Calculated properties

rev-vdW-DF2 run on monoclinic BiSb3S6 (Cm) (remark: doubtful: the cell and its end members may not have kept one structure) finished: alloy formation enthalpy from the C2/m parent compounds Sb2S3 and Bi2S3 = 6.846 meV per atom